InGaZnO4 with an amorphous structure, O atom (bonded to 1 In, 1 Ga and 1 Zn; 2.78 Å from the defect) at interstitial H (charge +1; as a hydroxyl; nearest metals Zn at 2.5 Å, Zn at 2.5 Å, In at 2.6 Å, Zn at 2.7 Å and Ga at 3.1 Å) by r2SCAN (remark: not checked against measurements; a learned potential made the glass; includes a lasting rearrangement of the glass; without the cell's charged background, about 0.2 eV higher per unit of positive charge; with the core hole its sign may differ) → initial-state O 1s binding-energy shift (relative to its element's mean in the defect-free film) -0.02 eV, initial-state O 1s binding-energy shift (relative to the same atom without the defect) -0.01 eV